Computed values

* La4Ti3O12 (lanthanum titanium oxide) in R-3, (0001) plane strained biaxially by +1.6%, remaining dimensions unchanged: r2SCAN mean electron mass 2.12 electron masses
* MoGaF6 (molybdenum gallium fluoride) in Fm-3m: r2SCAN mean electron mass 0.64 electron masses
* Na4CdAs2 in R-3m: r2SCAN mean electron mass 0.18 electron masses
* Tl2SnCl6 (thallium tin chloride) in Fm-3m: r2SCAN mean electron mass 0.48 electron masses
* Cs2Mg2KTlTe4 in Cm, +1.5% [100]/[010] shear strain: r2SCAN mean electron mass 0.69 electron masses
* LuSiNO2 in Imma: r2SCAN mean electron mass 0.55 electron masses
* Sn3S2Se4 in P3m1: GLLB-SC mean electron mass 0.38 electron masses
* Li2AgF3 in P-3m1, at 1.5 GPa: r2SCAN mean electron mass 1.19 electron masses
* Cd2SeTe in P-4m2, uniaxially strained by +3% along [100]: r2SCAN mean electron mass 0.09 electron masses
* KTlI2 in R-3m, at 2 GPa: r2SCAN mean electron mass 0.40 electron masses
* K2TlPO4 in Imm2: HLE17 mean electron mass 1.13 electron masses
* GeSi11 in P31m: PBEsol (remark: doubtful: the gap is so narrow that the bands may be inverted) mean electron mass 0.27 electron masses
* CsNaZnS2 (cesium sodium zinc sulfide) in C2/c: HSE06 mean electron mass 0.27 electron masses
* CaMg5Se6 in C2/m, -0.8% biaxial strain in the (100) plane: r2SCAN mean electron mass 0.36 electron masses
* C4H12Br6O4Ta2 in P-1, pressure: 0.5 GPa: rVV10 (remark: doubtful: two programs disagree under rVV10) mean electron mass 7.71 electron masses
* Li2HfBr6 (lithium hafnium bromide) in P-31m: LDA+SOC (remark: doubtful) mean electron mass 2.94 electron masses
* bcc Ar in Im-3m: r²SCAN+D3(BJ) mean electron mass 0.57 electron masses [measured: Ar (solid, Fm-3m): electron mass 0.5 m_e (from Wannier series of Xe impurity, impurity exciton spectra)]
* Bi2Sb4SeTe8 in P3m1: r²SCAN+D3(BJ) mean electron mass 0.29 electron masses
* Hf2SnS4Se2 in P3m1, at 0.5 GPa: r²SCAN+D3(BJ) mean electron mass 0.48 electron masses
* SnGeO3 in P-31m: r²SCAN+rVV10 mean electron mass 0.50 electron masses
* Sc4N2Se3 in C2/m: PBEsol mean electron mass 0.65 electron masses
* Ba3WO6 (barium tungsten oxide) in Fm-3m, pressure: 10 GPa: r2SCAN mean electron mass 0.66 electron masses
* C12H8AuN5O3 in C2: rVV10 mean electron mass 4.00 electron masses
* RbPuCO5 in P6_3/mmc: PBEsol (remark: doubtful) mean electron mass 4.72 electron masses